At the r²SCAN level, orthorhombic Cd$_3$MgTe$_2$Se$_2$ [Cmm2] shows a conduction-band effective mass of 0.13 mₑ.
According to r²SCAN, orthorhombic Au$_2$CsAs [Cmcm] has a conduction-band effective mass of 0.20 mₑ.
At the vdW-DF2 level, Ba2CN2I2 [C2/m] shows a conduction-band effective mass of 0.85 mₑ.
According to HLE17, orthorhombic Mg$_6$S$_5$Se [C222] has a conduction-band effective mass of 0.31 mₑ.